Task: estimate the r2SCAN meta-GGA result for InMg2CuS4 [No. 121] (remark: without LO-TO splitting).
Answer: highest zone-center phonon 355 cm⁻¹

Task: estimate the r2SCAN meta-GGA result for NiZr2P2 [No. 194] (remark: without LO-TO splitting).
Answer: highest zone-center phonon 427 cm⁻¹

Task: estimate the r2SCAN meta-GGA result for Yb2RuH6 [Fm-3m] (remark: without LO-TO splitting).
Answer: highest zone-center phonon 1777 cm⁻¹

Q: What does r2SCAN meta-GGA give for Mg3Si9B36C [R3m] (remark: without LO-TO splitting)?
A: The highest zone-center phonon is 1092 cm⁻¹.

Task: estimate the r2SCAN meta-GGA result for PtCaSi3 [No. 107] (remark: without LO-TO splitting).
Answer: highest zone-center phonon 400 cm⁻¹

Q: What does r2SCAN meta-GGA give for AuAsF7 [No. 74] (remark: has imaginary modes; without LO-TO splitting)?
A: The highest zone-center phonon is 736 cm⁻¹.

Q: What does r2SCAN meta-GGA give for NbCu2SmSr2O8 [No. 140] (remark: has imaginary modes; without LO-TO splitting)?
A: The highest zone-center phonon is 855 cm⁻¹.

Task: estimate the r2SCAN+rVV10 result for orpiment (arsenious sulfide) [No. 14] (remark: without LO-TO splitting).
Answer: highest zone-center phonon 399 cm⁻¹